{"compound": "H_i in a-In-Zn-O (In:Zn = 1:5)", "system": "charge 0, with H bonded to Zn at 1.64 Å, Zn at 1.78 Å, and 2.18 Å from the nearest O", "method": "r2SCAN", "remark": "a learned potential made the glass", "net atomic charge of H from Bader analysis [e]": -0.21}